DFT results

With DFT (r2SCAN), we obtain for neptunium(IV) chloride (space group I41/amd) a shear modulus G of 16 GPa and a Young's modulus of 42 GPa. Calculations on Sr3Fe2O4Cl2 (space group I4/mmm) with DFT-PBE yield a total magnetic moment per atom of 0.00 μB per atom. With DFT-PBE, we obtain for NaBiMn2O6 (space group Ima2) an E_f of -1.46 eV atom⁻¹. With DFT (r2SCAN), we obtain for cubic Laves phase LaIr2 an E_f of -0.78 eV atom⁻¹. Calculations on NbI2Br2 (space group Cm) with hybrid DFT (HSE06) yield a theoretical Eg (direct) of 1.09 eV. With DFT (r2SCAN), we obtain for RbTaS3 (space group Cmc21) a mean atomic volume of 29.3 Å3/atom. With DFT (r2SCAN), we obtain for Mg4NiS5 (space group R-3m) a ρ of 3.10 g/cc, a decomposition energy (negative if stable) of 34 meV atom⁻¹ and a cohesive energy Ec of 4.03 eV atom⁻¹. Calculations on HoIr (space group Pm-3m) with DFT-PBE yield a bulk modulus B of 136 GPa. Calculations on Mn2Fe2O5 (space group Cmcm) with DFT (r2SCAN) yield a ρ of 5.51 g/cc, a decomposition energy (negative if stable) of 58 meV atom⁻¹, a cohesive energy Ec of 5.10 eV atom⁻¹ and a Fermi-level density of states of 0.06 per eV per atom. Calculations on SrTlP (space group P63/mmc) with DFT (r2SCAN) yield a mean atomic volume of 27.8 Å3/atom. Calculations on Cu2MnP2O7 (space group C2/c) with r2SCAN+U yield a ρ of 4.10 g/cc and a decomposition energy (negative if stable) of 119 meV atom⁻¹. Calculations on Fr3Ni2Cl7 (space group Cmmm) with r2SCAN+U yield a ρ of 4.59 g/cc and a decomposition energy (negative if stable) of 21 meV atom⁻¹. Calculations on P2S18 (space group P-1) with r2SCAN+D4 yield a theoretical bandgap energy of 2.28 eV. With DFT (r2SCAN), we obtain for sodium trifluoromanganate (space group R3) an E_f of -2.92 eV atom⁻¹. With DFT-PBE, we obtain for β-Si3N4 (space group P63/m) a total magnetic moment per atom of 0.00 μB per atom. With DFT (r2SCAN), we obtain for Ca3PrPd2Hg2 (space group P4/mmm) (remark: 4f moments left out; the magnetic order is undecided) a total magnetic moment per atom of 0.06 μB per atom. With DFT (r2SCAN), we obtain for Ta4GeAs3 (space group P-6m2) an E_f of -0.46 eV atom⁻¹. Calculations on GdCo4B4 (space group P42/nmc) with DFT-PBE yield an E_f of -0.48 eV atom⁻¹. With DFT (r2SCAN), we obtain for Li2BaSe2 (space group I4/mmm) a ρ of 4.44 g/cc, a decomposition energy (negative if stable) of 31 meV atom⁻¹ and a cohesive energy Ec of 3.83 eV atom⁻¹. When BeTe (zinc blende, F-43m) is measured, the band gap is 2.8 eV (300 K, indirect, optical reflection). Calculations on beryllium telluride (space group Pnma) with DFT (r2SCAN) yield a theoretical bandgap energy of 2.20 eV. With PBE linear response, we obtain for Mn3As (space group Cmcm) (transition: Néel) a θCW (linear response) of -1933 K. With DFT (r2SCAN), we obtain for PbAuF8 (space group P1) (non-spin-polarized) an E_f of -1.51 eV atom⁻¹. Calculations on LiO3 (space group Cm) with DFT (r2SCAN) yield a total magnetic moment per atom of 0.00 μB per atom. Calculations on Cs3Pb2F11 (space group I4/mmm) with hybrid DFT (HSE06) yield a theoretical bandgap energy of 5.27 eV. With r2SCAN+rVV10, we obtain for CsSr2Sb (space group Fm-3m) a mean atomic volume of 36.3 Å3/atom. With DFT (LDA), we obtain for ScZr2Fe (space group Cmcm) a ρ of 6.31 g/cc and a Fermi-level density of states of 1.10 per eV per atom. Calculations on Sr2CrSbO6 (space group I4/m) with PBEsol+DMFT at 600 K yield a magnetic-ion contribution to the states at the poorer edge of the DMFT gap (0 if there is no gap or a wide band sets it) of 64 % and an average long-lived magnetic moment of the Cr atoms from DMFT of 2.9 μ_B. Calculations on elemental silicon (space group P3121) with DFT (r2SCAN) yield an E_f of 0.10 eV atom⁻¹. Calculations on K3Na3Tl2Br8 (space group R-3m) with r2SCAN+rVV10 yield a ρ of 4.00 g/cc, a decomposition energy (negative if stable) of 33 meV atom⁻¹ and a cohesive energy Ec of 3.04 eV atom⁻¹. Calculations on TlVI4 (space group I41/a) with r2SCAN+U+rVV10 (remark: the magnetic order is undecided) yield a largest atomic magnetic moment of 1.93 μ_B, a saturation magnetisation μ_0M_s of 0.00 T and an energy gain of the FM state over the most stable alternative spin configuration of 0.0 meV per magnetic atom. Calculations on La3LuO4Cl4 (space group I4mm) with hybrid DFT (HSE06) yield a theoretical bandgap energy of 5.88 eV. Calculations on KSc2PS2 (space group R-3m) with r2SCAN+rVV10 yield an E_f of -1.91 eV atom⁻¹.